Computed values

Mn2CrO4 (Fd-3m)
functional: r2SCAN
maximum magnetic moment on an individual atom: 4.04 μ_B
μ_0M: 0.00 T
experiment: Mn2CrO4 (spinel): saturation moment per atom 0.154 μB

RuP4H4 (C2/m)
functional: HSE06
calculated band gap: 0.00 eV

PtRhTe2 (R3m)
functional: r²SCAN+rVV10
cell volume per atom: 22.5 A^3/atom

Rb2PbBr6 (Fm-3m)
functional: PBE
net spin moment: 0.00 μ_B/atom

MoBrCl3 (Immm)
functional: HSEsol
cell volume per atom: 26.3 A^3/atom

orthorhombic LaFeO3 (Pnma)
functional: a study of an altermagnet's splitting in HSE06 (with r²SCAN+U's k-mesh correction)
average altermagnetic spin splitting (HSE06): 0.011 eV

TmScPt4Sn2 (P4/mmm)
functional: PBE
ΔE_f: -0.89 eV atom⁻¹

Tl2CdSiTe4 (I-42m)
functional: HSEsol
calculated minimum direct band gap: 0.93 eV
ρ_calc: 7.17 g/cm^3
decomposition energy (negative if stable): -17 meV atom⁻¹
experiment: density 7.075 g/cm³ (tetragonal, X-ray density)

FeOsO4 (I41md)
functional: r²SCAN+U
cell volume per atom: 10.7 A^3/atom

Ba2HgH6 (Fm-3m)
functional: r2SCAN
ΔE_f: -0.27 eV atom⁻¹

CsCoO2 (F-43m)
functional: r²SCAN+U
cell volume per atom: 19.0 A^3/atom

CsW2Mo2Cl13 (C2)
functional: r²SCAN+U+rVV10
cell volume per atom: 25.8 A^3/atom